Computed values

rock-salt RbF by PBEsol+D3(BJ) (remark: doubtful) -> direction-averaged hole mass mh (harmonic mean) 2.418 m₀
orthorhombic FeAu3F7 in Cmmm by PET-OMat-S (machine-learned potential) (remark: doubtful: it relaxed to a cell whose proportions differ from the given one's by over 8%) -> isotropic shear modulus μ (Hill approximation) 6.91 GPa, aggregate Young's modulus Y (VRH) 18.03 GPa, Poisson's ratio from the Hill-averaged bulk and shear moduli 0.305, polycrystalline P-wave velocity 1.983 km/s, transverse sound velocity vt of the polycrystalline aggregate 1.051 km/s, Debye characteristic temperature from elastic data 131.5 K
monoclinic La6In3PSe2 in C2/m by PBEsol -> K0 57 GPa
monoclinic Rb2InGaAs2O in Cm, external pressure of 3 GPa by r²SCAN-L -> theoretical direct band gap 1.441 eV